When the ligand transfer F* + BF2Cl → Cl* + BF3, which hands Cl to a top Li atom (originally bonded to 5 F) on (100) facet of LiF (1.18 nm² supercell) is calculated with ωB97M-V//r²SCAN+rVV10 (remark: not checked against measurements; the product has a lower form), the reaction energy (from the separated reactants to the separated products) is 1.28 eV and the desorption energy of the gaseous product is 0.93 eV. We ran rev-vdW-DF2 on the reaction Al(CH3CH(CH2)CH3)I2* → Al(CH3CH(CH2)CH3)I* + I* on Al/Cu-terminated θ-CuAl2(101) (remark: this method puts whole depositions too far uphill) and found that its reaction energy (each species adsorbed separately) is -0.06 eV. We ran r²SCAN on r²SCAN+rVV10 geometries on the reaction Ga-O + HBr → Ga-Br + H-O of one molecule with one Ga-O bond in Ga2O3 (amorphous) (mean value for 3 representative bonds) (remark: the same calculation in r2SCAN+rVV10 missed its lab check on reaction energies; a learned potential made the glass; the search is unsure in glasses with a metal; many such bonds gave no path; at some sites the attacked bond doesn't fully break; at some sites it includes a lasting rearrangement of the glass) and found that its reaction energy (from the free gas and the empty glass, negative if favourable) is 1.85 eV. When the reaction OH* → O* + H* (decomposition of an adsorbed fragment; the group's H moves to a surface Si atom that is two bonds from its site, and its O atom bonds to a surface Ge atom that is bonded to its site) at the two atoms of one dimer (Si-OH and Si-H) on otherwise clean Si0.5Ge0.5(001)-(2×1) coherently strained to Si (−2.0% strain) (2.36 nm² supercell) is calculated with rev-vdW-DF2//r²SCAN+rVV10 (remark: not checked against measurements; one random arrangement of the alloy), the reaction energy is 0.26 eV and the reaction energy (to the product, at the best site found) is -0.67 eV.